Na2MnH2O (space group Cmc21)
functional: DFT (r2SCAN)
ρ: 2.22 g cm⁻³
energy relative to the most stable decomposition products: 53 meV per atom
cohesive energy (E_coh): 2.94 eV atom⁻¹

BaZnS2 (space group P3m1)
functional: hybrid DFT (HSE06)
calculated energy band gap: 2.47 eV

technetium(IV) chloride (space group I4/mmm)
functional: r2SCAN+rVV10
ρ: 3.39 g cm⁻³
cohesive energy (E_coh): 3.17 eV atom⁻¹
density of states at the Fermi energy: 0.40 per eV per atom
experimental value: TcCl4 (Pbca): density 3.3 g/cm³

RbBe2F5 (space group P31m)
functional: r2SCAN+rVV10
total magnetic moment per atom: 0.00 Bohr magnetons per atom